Computed values

When Ta2AlC MAX phase (P63/mmc) (-1% biaxial strain in the (11-20) plane) is calculated with PET-MAD-S 1.6 (machine-learned potential), the wavenumber of the lowest-lying optical phonon at the Brillouin zone centre (negative if imaginary) is 59.25 cm⁻¹.